Compound, Case, Method, Remark, "ΔE_ads, reactive, from the gas phase (exothermic < 0) [eV]"
"SF6 on a clean silicon (100) surface, p(2×2) reconstruction with asymmetric (buckled) dimers", "coverage 0.85 per nm², reacted: split into SF3 (on Si) and 3 × F (on Si), 3 S-F bonds opened", rev-vdW-DF2//r2SCAN+rVV10, the same calculation in r2SCAN+rVV10 missed its lab check; other products may be lower, -8.89
hexafluoroacetylacetone (enol) adsorbed on amorphous HfO2 with 6.7 OH per nm², "coverage 0.84 per nm², reacted: split into C5HO2F6 (on Hf) and H (on O), 1 O-H bond opened", HSE06-D3//r2SCAN+rVV10, "not checked against measurements; one small patch, and a learned potential made the glass; other products may be lower", -1.71
atomic O adsorbed on α-cristobalite SiO2(101) with 4.9 Cl per nm², "coverage 0.61 per nm², reacted: OCl (with Cl from the surface, on Si)", ωB97M-V//r2SCAN+rVV10, not checked against measurements; other products may be lower, -2.66
HBr adsorbed on amorphous Al2O3 with 7.2 OH per nm², "coverage 0.90 per nm², reacted: split into Br (unbound) and H (on O), 1 Br-H bond opened", RPBE-D3//r2SCAN+rVV10, "not checked against measurements; one small patch, and a learned potential made the glass; the surface is metastable, as it has a lower form; other products may be lower", -1.20